DFT results

WC predicts that Co₂GaGe (Fm-3m, No. 225) has a local orbital moment on the most magnetic species of 0.028 μB.